Computed values

formula  space group  theory  static dielectric constant κ
Zn4P6ON12  I-43m  r2SCAN  8.6
LaZnAsO  R-3m  r2SCAN  20.1